DFT results

* cubic AuCo₃N [Pm-3m]: DFT-LDA volume 10.6 Å³/atom
* Pt$_{3}$In [I4/mmm, tetragonal], (100) slab, slab thickness = 6.1 Å: hybrid DFT (HSE06) (remark: doubtful) work function 5.08 eV
* KB$_{2}$TaO$_{6}$ [Pmn2$_{1}$, orthorhombic], nitrogen on the oxygen site (site 2 of 4), 1-in-24 replacement: DFT (r2SCAN) calculated widest gap near the Fermi level 2.051 eV, calculated gap between filled and empty levels 1.337 eV
* BaPt$_{4}$Al$_{4}$ [I4/m, tetragonal]: BEEF-vdW (remark: doubtful: it includes the strain energy of another functional's geometry) formation energy -0.92 eV/atom